Calculated properties

Task: estimate the r²SCAN result for the (3 1 0) facet of NiFeV4O12 in C2 (remark: may be polar).
Answer: E_surf 0.62 J/m2

Q: What does r2SCAN, with faces that a learned potential relaxed and DFT didn't give for Ti2Ta2In in I4/mmm (face: (1 0 5))?
A: The 5 nm particle formation energy from slabs optimized with a machine learning potential rather than DFT is 0.169 eV atom⁻¹.

Task: estimate the an optimally tuned hybrid (PBE-based) result for MgCdZn2Se4 in I-42m.
Answer: tuned short-range exact-exchange mixing parameter 36.0 % and Wannier function spread (tuning orbital) 2.77 Å²

Task: estimate the r2SCAN+rVV10 result for the (20-1) surface of moganite (SiO2) in C2/c.
Answer: ionization potential (IP) 8.43 eV
In experiments on SiO2 (amorphous), the ionisation energy is 9.4 eV.

Task: estimate the r2SCAN+rVV10 result for NiIn2Se4 in P-3m1.
Answer: density ρ 5.64 g/cm^3 and energy relative to the most stable decomposition products 16 meV/atom

Q: What does HSE give for CdZnTe2 in I-42d?
A: The computed energy gap is 1.79 eV.

Q: What does r2SCAN+rVV10 give for La4Sb3O4 in I4/mmm?
A: The net magnetic moment μ is 0.00 μ_B/atom.

Task: estimate the r²SCAN result for Zr4N in Cmce.
Answer: crystal elongation from the Wulff construction 1.04, degree of flatness of the equilibrium particle shape 1.09, Wulff area ratio A_{hkl}/A_total for the dominant form 36.4 %, Wulff-averaged surface energy 1.92 J/m2, energy of formation of a 5 nm nanocrystal -0.536 eV atom⁻¹ and degree of sphericity of the equilibrium crystal habit 0.96

Task: estimate the r²SCAN result for DyHf4N6 in C2/m (remark: 4f moments left out).
Answer: net magnetic moment μ 0.00 μ_B/atom

Task: estimate the r2SCAN+rVV10 result for the (0 1 0) facet of K2PdAs2 in Cmcm.
Answer: ionization potential (IP) 1.96 eV

Q: What does r2SCAN+U give for Ag3V4O12 in P1?
A: The shear modulus is 23 GPa and the Young's modulus of elasticity is 62 GPa.

Q: What does the study of doping limits (r2SCAN, against HSE06's band edges) give for Bi6O8Se in R-3?
A: The p-type dopability limit above the valence band edge is 1.16 eV.

Task: estimate the r²SCAN result for ZrNbTc2 in Fm-3m.
Answer: shear modulus 91 GPa and Young's modulus of elasticity 239 GPa

Q: What does r²SCAN give for alpha-disodium disilicate?
A: The energy gain upon hole self-trapping is 1.11 eV, the STH level depth is 2.87 eV and the O-site self-trapped hole (STH) level above the valence band edge is 2.87 eV.

Q: What does r²SCAN give for HgCd2SeS2 in Cmc21?
A: The electronic dielectric permittivity ε_el (r2SCAN meta-GGA) is 6.80.

Q: What does r²SCAN give for SrIn2P2 in P63/mmc?
A: The formation energy from the elements is -0.79 eV atom⁻¹.

Q: What does HSE give for Cu6MoO8 in Pm-3?
A: The computed energy gap is 2.41 eV.

Task: estimate the r²SCAN result for a neutral oxygen vacancy defect in cadmium pyrotantalate (Cd2Ta2O7) in Fd-3m.
Answer: change in net magnetic moment per vacancy 0.00 Bohr magnetons

Task: estimate the r2SCAN+rVV10 result for the (1 0 0) facet of Rb2AgBiF6 in Fm-3m (remark: from the mean of two faces 0.6 eV apart; about 1.0 eV more on a face of like energy; a learned potential puts a cut that couldn't be used 0.06 J/m² lower; the crystal distorts in a learned potential).
Answer: electron affinity at the semilocal level 1.25 eV and depth of the valence band maximum below the vacuum level in semilocal DFT 4.12 eV

Task: estimate the GGA-PBEsol result for Pd2Be in I4/mmm.
Answer: K_0 195 GPa

Task: estimate the r²SCAN result for Hf6CoAl2 in P-62m.
Answer: density ρ 11.27 g/cm^3, energy relative to the most stable decomposition products -9 meV/atom, cohesive energy per atom 5.90 eV atom⁻¹ and DOS at E_F 1.02 per eV per atom

Task: estimate the HSE result for Cu2BeGeS4 in I-4.
Answer: computed E_g^dir 2.37 eV and computed E_g (with SOC) 2.22 eV

Task: estimate the GGA-PBEsol result for hcp Hf in P63/mmc.
Answer: density ρ 13.72 g/cm^3, energy relative to the most stable decomposition products 0 meV/atom and DOS at E_F 0.72 per eV per atom
Experiment gives it a density of 13.28 g/cm³ (hexagonal, 293 K).

Task: estimate the r²SCAN result for the (1 1 2) facet of MnNi4Zn3 in P4/mmm (slab: large).
Answer: DFT-r2SCAN adsorption energy of atomic hydrogen -0.83 eV, DFT-r2SCAN CO adsorption energy -1.859 eV and r2SCAN adsorption energy of H relative to that of CO 1.03 eV

Q: What does r²SCAN give for the (30-31) surface of Co3Si in P63/mmc?
A: The E_vac − E_F is 4.62 eV.

Task: estimate the r2SCAN+rVV10 result for the (22-1) surface of Ag8In7IrTe8Se8 in C2.
Answer: E_surf 0.43 J/m2

Task: estimate the the study of a defect in HSE06 (with r2SCAN+rVV10's lattice and size correction) result for interstitial sulfur in Ba7Bi4O in C2/m.
Answer: HSE06 defect acceptor level above the VBM 0.44 eV and HSE06 energy separation between the deepest defect level and the nearest band edge 0.44 eV

Q: What does r²SCAN give for Zr2Ti2C3 in C2/m?
A: The net magnetic moment μ is 0.00 μ_B/atom.

Task: estimate the r²SCAN result for Ti2AlSi3 in Amm2.
Answer: average energy of a set of vacancies 1.80 eV

Task: estimate the HSEsol result for Y7MoNi8Bi8 in F-43m.
Answer: atomic volume 21.1 Å^3/atom

Q: What does r²SCAN give for the (111) surface of Zr8N7 in C2/m?
A: The E_vac − E_F is 3.17 eV.

Task: estimate the DD-r2SCANH with spin-orbit coupling result for Li2CeP2 in P-3m1.
Answer: computed energy gap 1.32 eV